First-principles data

| compound | space group | method | formation energy from the elements [eV atom⁻¹] | experiment |
|---|---|---|---|---|
| La(N3)3 | P-1 | r2SCAN | -0.05 | - |
| Cu2Se3Tl3 | P3m1, #156 | r2SCAN | -0.32 | - |
| Li3Al2Nb3O12 | R-3 | r2SCAN | -2.85 | - |
| alpha-SiZr | - | r2SCAN | -0.98 | formation enthalpy -37 kcal/mol (FeB type, 298 K) |
| H4NO6Rb5 | P1, #1 | HSE06+D3 | -1.30 | - |
| CdSb2S3I2 | C2/m | r2SCAN+rVV10 | -0.45 | - |
| CaSiSr | P4/nmm, #129 | r2SCAN | -0.49 | - |
| TeTl2 | Fm-3m, #225 | HSE06 | -0.27 | TeTl2 (C2/c): formation enthalpy -19.2 kcal/mol, or -0.278 eV/atom (298 K) |
| Sr8H8I5Br3 | P4mm | r2SCAN+rVV10 | -1.47 | - |
| K2(ClF4)(HF2) | C2/m | HSE06 | -1.77 | - |
| IScSe | Pmmn, #59 | r2SCAN+D4 | -1.75 | - |
| BaNiS2 | P4/nmm, #129 | r2SCAN+rVV10 | -1.46 | - |
| SSeSn | P-3m1, #164 | r2SCAN+rVV10 | -0.47 | - |
| AuCl2 | P-1 | rev-vdW-DF2 | -0.37 | - |
| OSSc2 | P63/mmc, #194 | r2SCAN | -2.53 | - |
| BeCTi | P63/mmc, #194 | r2SCAN | -0.63 | - |
| LaPtAlSi | Cmcm | r2SCAN+rVV10 | -1.12 | - |
| CsSnI2Cl | Pmc21 | r2SCAN+rVV10 | -1.26 | - |
| Cd3Co2O6 | C2/m, #12 | r2SCAN | -1.22 | - |
| In5Sb | Cmmm, #65 | r2SCAN+rVV10 | 0.03 | - |
| PbPtTh | F-43m, #216 | r2SCAN | -1.03 | - |
| Li3AgCr2O8 | P-4 | r2SCAN | -1.85 | - |
| Cs3AgO | R-3 | r2SCAN | -0.63 | - |
| Bi2La4O10SSe2 | Pc, #7 | r2SCAN | -2.55 | - |